DD-PBE0 on HSE06 geometries run on zircon-type ZrSiO₄, La-vacancy pair (La_Zr–V_O), charge 0, spin 1/2, about Cs symmetry, nucleus: O with 1 Si at 1.61 Å, 1 Zr at 2.18 Å and 1 La at 2.31 Å, 5.7 Å from the atom with the most spin (remark: this charge is never the stable one) finished: ¹⁷O Fermi contact term = -6.04 MHz, A_dip(¹⁷O) (A∥ = A_iso + 2A_dip) = -0.71 MHz, CQ(¹⁷O) = -2.81 MHz, Voronoi spin population of the atom = 0.004 electrons
r²SCAN with a full core hole run on amorphous ternary oxide containing indium and zinc in a mole ratio of 1 to 2, O atom (of a hydroxyl; neighbours Zn at 2.05 Å (which has 4 O), Zn at 2.12 Å (4 O), In at 2.25 Å (6 O); H at 0.971 Å; 0.97 Å from the defect) at interstitial H (charge +1; as a hydroxyl; nearest metals Zn at 2.4 Å, Zn at 2.5 Å, In at 2.7 Å, In at 2.7 Å and Zn at 3.0 Å) (remark: such values missed their lab check; a learned potential made the glass) finished: oxygen K-edge absorption threshold shift ΔE relative to the same atom in the absence of the defect = 2.13 eV, shift of the intensity-weighted mean energy of the O K-edge absorption vs. the same atom with the defect absent = 0.82 eV
r²SCAN with half a core hole run on amorphous ternary oxide containing gallium and zinc in a mole ratio of 2 to 1, O atom (neighbours Ga at 1.82 Å (which has 4 O), Ga at 1.92 Å (5 O), Ga at 1.94 Å (4 O); 2.7 Å from the defect) at an O vacancy (charge 0; the missing O was bonded to 2 Ga and 1 Zn; nearest metals Zn at 1.5 Å, Ga at 1.6 Å, Ga at 1.8 Å, Ga at 3.1 Å and Ga at 3.3 Å), 1 eV broadening, energy scale calibrated to ZnO's measured peak (remark: not checked against measurements; a learned potential made the glass) finished: O K-edge XANES peak height (absolute cross section, peak 1 of 2) = 1.22 Mb, X-ray absorption cross-section σ at the 2nd of 2 O K-edge peaks = 1.11 Mb
optB88-vdW//rev-vdW-DF2 run on an adlayer of EtCp on Al-terminated NiAl(100), 1.49 nm² cell (remark: not checked against measurements) finished: integral formation energy per adsorbate at 0.7 nm⁻², CH₄(g)/H₂(g) references = 4.58 eV, integral formation energy per adsorbate at 1.3 nm⁻², CH₄(g)/H₂(g) references = 4.59 eV, integral formation energy per adsorbate at 2.0 nm⁻², CH₄(g)/H₂(g) references = 4.62 eV, integral formation energy per adsorbate at 2.7 nm⁻², CH₄(g)/H₂(g) references = 4.75 eV, integral formation energy per adsorbate at 3.3 nm⁻², CH₄(g)/H₂(g) references = 5.28 eV, integral formation energy per adsorbate at 4.0 nm⁻², CH₄(g)/H₂(g) references = 5.64 eV
r²SCAN on HSE06 geometries run on monoclinic ZrO₂ (space group P2₁/c, monoclinic), Ga-N pair (Ga_Zr–N_O), charge -1, spin 1/2, on the O site with 3 Zr at a mean 2.09 Å, about C1 symmetry, nucleus: O with 3 Zr at 2.05 to 2.17 Å, 2.8 Å from the atom with the most spin (remark: this charge is never the stable one) finished: CQ(¹⁷O) = 0.65 MHz, Voronoi spin population of the atom = 0.037 electrons
r²SCAN ΔSCF on r²SCAN+rVV10 geometries run on clean (001) face of TiSi₂ in the C54 structure, C atom (in C6O5W; bonded to O and W; C-O 1.18 Å, C-W 1.99 Å; one of 3 alike) of reacted W(CO)6 (split into C6O5W (on Si and Ti) and O (on Si and Ti)), coverage 0.64 per nm² (remark: its lab check passed, but had no case like this; the thin slab distorts; the surface is metastable, as it has a lower form; other products may be lower) finished: C 1s core-level binding energy (CLBE, Fermi-level reference, aligned to one measured peak) = 286.00 eV
r²SCAN run on interstitial O near the a-ZrO₂/a-Al₂O₃ interface, 5.5 Å into the amorphous Al2O3 from interface 1, bonded to 2 Al + 1 O at charge 0, bonded to 4 Al at charge -2, Fermi level at the VBM of amorphous ZrO2, against O2 molecules (remark: one site in one model; includes a wider rearrangement of the stack; not checked against measurements) finished: formation energy (q = -1) = 2.11 eV, formation energy (q = -2) = 3.27 eV
PBEsol on r²SCAN geometries run on Mo₃Al (space group Pm3̄n, cubic), vacancy-mediated Re diffusion, on Mo's site, paired with a vacancy of Mo (remark: not checked against measurements; an upper bound; activation energies built on it missed their lab check) finished: migration energy along [100] = 3.53 eV, upper bound on the 3D migration barrier = 3.84 eV, highest saddle-point energy for solute jumps, relative to the most stable solute–vacancy pair = 2.25 eV
PBEsol with spin–orbit coupling + Landauer transport run on Sn solute at the Σ5 (310)[001] STGB in bcc W, substituting for W, 6.3 solute atoms per nm² (remark: the same calculation in r2SCAN missed its lab check on pure metals' clean boundaries; the solute changed the boundary's structure; may not be converged) finished: added area-specific resistance vs. the undoped boundary = 1.76 fΩ m², RA product = 3.00 fΩ m², R̄ = 70.7 %, Landauer conductance divided by cross-sectional area = 0.2360 ×10¹⁵ S/m²
HISS run on fluorine-on-oxygen substitutional defect in InGaZnO₄ (amorphous, low density, 4.75 g/cm³), at an O site originally bonded to Ga at 1.82 Å, In at 2.07 Å, In at 2.17 Å (remark: a learned potential made the glass; not checked against measurements; one site in one model) finished: Fermi level, counted upwards from the conduction band minimum, at which the ion takes two electrons and parts into a neutral O vacancy and a distant ion (charge +1) = -0.08 eV
r²SCAN+rVV10 run on hydrogen-terminated silicon (110) with one Si-H bond per top-layer atom, etch step (*Si)(*SiH)Si(OH)2 + H2O(g) → (*SiH)Si(OH)3 + *SiH (H2O breaking the Si-Si back bond; once the site has reacted with 1 H2O), 1.25 nm² cell finished: zero-point vibrational energy (ZPVE) correction to the barrier height from the adsorbed state = -0.03 eV, zero-point energy correction to the TS energy with respect to the isolated reactants = 0.07 eV, ΔZPE_ads (before reaction) = 0.1 eV, ΔZPE of reaction, from isolated reactants to product = -0.02 eV
rev-vdW-DF2 run on interstitial Se atom inside a free-standing 2H-WSe₂ monolayer at +4% biaxial strain finished: q at EF = E_VBM + Eg/2 = 0.00 e
LAK with a full core hole on r²SCAN geometries run on a-In–Ga–Zn–O with cation ratio In:Ga:Zn = 1:3:6, O atom (neighbours Zn at 1.89 Å (which has 4 O), Zn at 1.89 Å (4 O), In at 2.02 Å (5 O)), defect-free, quenched sample 7, 1 eV broadening, energy scale calibrated to ZnO's measured peak (remark: not checked against measurements; a learned potential made the glass) finished: O K-edge XANES peak height (absolute cross section, peak 1 of 2) = 1.05 Mb, X-ray absorption cross-section σ at the 2nd of 2 O K-edge peaks = 0.51 Mb
r²SCAN on r²SCAN+rVV10 geometries run on N-substituted 2H-WS₂ (P63/mmc, 1% of S replaced, N_N = 3.7×10²⁰ cm⁻³), bulk layered crystal, periodic array of neutral dopants, at the undoped r2SCAN+rVV10 lattice, no spin-orbit coupling (remark: the same calculation in HSE06 missed its lab check) finished: optical effective mass of the undoped host at the same hole concentration in the rigid-band approximation = 0.712 m_e, unscreened plasmon energy of the undoped host at matched hole density in the rigid-band approximation (RBA) = 0.844 eV
r²SCAN run on HfO₂:Ho (Pca2₁, 18.8% cation-site substitution, 4.69% of O sites vacant for charge balance), stress-free, one quasi-random Hf26Ho6O61 cell (remark: the polar phase is strongly distorted) finished: one third of the trace of the static dielectric tensor at fixed strain = 24.8, static dielectric constant along the long a axis at fixed strain = 21.1, ε22^S (static) = 24.3, static relative permittivity εr along the polar c-axis at constant strain = 28.9
ωB97X-D3(BJ) run on gas-phase oxidative addition Ir(hfac)(CO) + N2H4 → Ir(hfac)(NH2)2(CO), hfac: hexafluoroacetylacetonate finished: ΔS_rxn at 298 K and 1 bar = -174.1 J/(mol K), zero-point energy correction to the reaction enthalpy = 1.3 kJ mol⁻¹
r²SCAN ΔSCF run on amorphous ternary oxide containing gallium and zinc in a mole ratio of 5 to 1, Ga atom (with a share of the trapped electrons; neighbours O at 1.90, 1.93 and 2.04 Å; nearest metal Ga at 2.51 Å; 2.11 Å from the defect) at an O vacancy holding one H (charge -1; as H on metal; the missing O was bonded to 3 Ga; nearest metals Ga at 1.6 Å, Ga at 2.1 Å, Ga at 2.2 Å, Zn at 3.2 Å and Ga at 3.6 Å) (remark: not checked against measurements; a learned potential made the glass; metals trap two of the electrons; without the cell's charged background, about 0.2 eV higher per unit of positive charge) finished: Ga 2p core-level binding energy shift relative to the Ga average in the defect-free film = -0.22 eV
LAK on r²SCAN geometries run on amorphous In-Ga-Zn oxide (In:Ga:Zn = 1:4:1), O atom (bonded to 2 In, 1 Ga and 1 Zn at 1.88 to 2.27 Å), defect-free, quenched sample 7 (remark: such values missed their lab check; a learned potential made the glass) finished: NQCC C_Q for ¹⁷O = 2.24 MHz
DD-r²SCAN run on beta-Ga₂O₃, C-H pair (C_O–Hᵢ), on the O site with 3 Ga neighbours at a mean 1.91 Å, net spin 0 μB at charge +1 and 1 μB at charge 0, in a metastable form at charge +1 (remark: one charge is never the lowest (negative U)) finished: mass-weighted structural difference ΔQ = (Σ mi ΔR_i²)^½ between charge states +1 and 0 = 6.56 amu^½ Å, largest single-atom relaxation between charge states +1 and 0 = 0.85 angstrom
RPBE//rev-vdW-DF2 run on Si₂H₆* dissociation into SiH₃SiH₂* and H* on Si-terminated Mo₃Si(110) with 17.7 preadsorbed F atoms per nm², 1.35 nm² cell (remark: the surface itself rearranges; it may split as it lands; the layer rearranges into a higher form than its reference, and a lower one may exist; the reactant is unbound in this method, so this means little) finished: activation barrier relative to the adsorbed reactant = 3.36 eV
PBEsol ΔSCF on r²SCAN geometries run on rutile GeO2 (space group P42/mnm), Rh on Ge's site, charge -1, atom: Ge with 6 O at 1.84 to 1.92 Å, 2.9 Å from the defect (remark: such values missed their lab check) finished: Ge 2p binding energy shift with respect to the pristine bulk = -0.58 eV
rev-vdW-DF2 run on adsorbate-free Rh(111), band of the antisymmetric Ti-Cl stretch of Cl bonded to Rh and Ti (one mode per cell) at the reacting site after the step TiCl3* → TiCl2* + Cl* (earlier: TiCl4 dissociates at its bond to Cl), 1.0 nm² cell (remark: the product may have lower forms) finished: ⟨d⟩ of the stretching bonds = 2.323 angstrom
harmonic transition-state theory on rev-vdW-DF2 run on the reaction SiH2Cl2* → SiHCl2* + H* on Si-terminated PtSi(011) (axes b < a < c) precovered with 15.8 Si per nm², 1.58 nm² cell (remark: this method missed its lab check on clean surfaces' barriers; the surface itself rearranges; the layer rearranges into a higher form than its reference, and a lower one may exist; the layer rearranges into a lower form than its reference; an adsorbed state may be short-lived; the search may have missed a lower arrangement of the layer) finished: log₁₀(k_−1/s⁻¹), reverse step, per site with θ = 1 for each reacting adsorbate, T = 300 °C = -2.8
r²SCAN run on amorphous In-Zn oxide (In:Zn = 5:1), In atom (bonded to 7 O; to 6 O without the defect; 3.19 Å from the defect) at an O vacancy with one H 3.7 Å away (charge -1; as H on metal; the missing O was bonded to 3 In; the metals nearest to the vacant site are In at 1.9 Å, In at 2.0 Å, In at 2.4 Å, In at 2.7 Å and Zn at 4.0 Å) (remark: not checked against measurements; a learned potential made the glass; the structure isn't a minimum in HSE06; it may ionize in a larger cell; metals trap two of the electrons, and in HSE06 such forms are almost never as stable as charge +1; without the cell's charged background, about 0.2 eV higher per unit of positive charge; with the core hole its sign may differ) finished: In 1s BE shift (initial state only) vs. mean In BE of the defect-free film = 0.23 eV, change in the atom's initial-state In 1s binding energy on introducing the defect = -0.15 eV
rev-vdW-DF2 run on the reaction cyclo[CH(SiCl3)CHCHCHCH]* → cyclo[CH(SiCl2)CHCHCHCH]* + Cl* on Si-terminated ZrSi2(021) (axes c < a < b) (remark: this method missed its lab check; DFT didn't follow the whole path) finished: activation barrier relative to the adsorbed reactant = 1.17 eV, TS energy vs. gas-phase reactant = -0.32 eV
rev-vdW-DF2//r²SCAN+rVV10 run on bulk ZrO2 (space group P21/c), etch reaction ZrO2(s) + 4 CH3COOH(g) → Zr(CH3COO)4(g) + 2 H2O(g) (remark: only r2SCAN+rVV10 has a lab check's verdict) finished: overall reaction energy per removed atom = 0.27 eV
HSE run on Ga₇AlAs₈ (space group F4̄3m, cubic), Pt at the Ga position (Pt_Ga), an ordered alloy, on the 4a site with 4 As neighbours at a mean 2.46 Å (remark: a charge may not be stable) finished: minimum stable charge state = -2 e
r²SCAN+rVV10 on r²SCAN geometries run on reconstruction of clean monoclinic HfO₂(001) in which 2 Cl were then put in place of O at 5.7 per nm², recoil ejection of HfCl from the surface, kick along the outward normal to the group HfCl as a whole, which has 2 Hf-O and 3 Hf-Cl bonds to the surface and whose Hf lies 2.26 Å below the highest atom, 1.06 nm² cell at 0 K (remark: not checked against measurements) finished: frozen-geometry removal energy E_rem of neutral HfCl = 17.94 eV
LAK on r²SCAN geometries run on amorphous In-Ga-Zn oxide (In:Ga:Zn = 2:1:3), Zn atom (bonded to 4 O; 2.93 Å from the defect) at an O vacancy holding one H (charge +1; as H on metal; the missing O was bonded to 4 In; nearest metals In at 2.1 Å, In at 2.2 Å, In at 2.4 Å, In at 2.7 Å and Zn at 3.0 Å) (remark: such values missed their lab check; a learned potential made the glass) finished: ⁶⁷Zn quadrupole coupling C_Q (eQV_zz/h) = 22.4 MHz
ωB97X-D3(BJ) run on transition state of the gas-phase abstraction Co(acac)2 + Cl → Co(CH3C(O)CHC(CH2)O)(acac) + HCl, quintet path; acac: acetylacetonate finished: d(C–H) of the breaking bond = 1.31 angstrom, Mayer bond order for the C-H bond being cleaved = 0.51, incipient Cl–H bond distance = 1.52 angstrom, MBO of the forming Cl–H bond = 0.53
RPBE on rescaled rev-vdW-DF2 geometries run on Al in place of one Ta atom 0.6 Å below the N-terminated ε-TaN(10-11) surface (remark: the same calculation in rev-vdW-DF2 missed its lab check on pure metals) finished: Al_Ta defect formation energy with chemical potentials from solid Al and solid Ta = 0.37 eV, ΔE_seg (this site minus the equivalent site at 3.7 Å depth) = -1.40 eV
r²SCAN run on hexagonal La₂O₃, Y-O pair (Y_La–Oᵢ), charge -2, at a 4-fold site of O, C1 symmetry, atom: the defect's O, with 1 Y, 3 La and 4 O as neighbours (remark: the structure may be metastable in r2SCAN) finished: on-site force constant along the stiffest axis (all other atoms fixed) = 11.3 eV/Å², on-site force constant along the intermediate principal axis (all other atoms fixed) = 9.25 eV/Å², on-site force constant along the softest direction (all other atoms fixed) = 8.13 eV/Å²